Calculated properties

With N12-SX, we obtain for the NaBaAgSnSe<sub>4</sub> (100) surface (I-4) (14.8 Å thick film) an EA of 3.7 eV.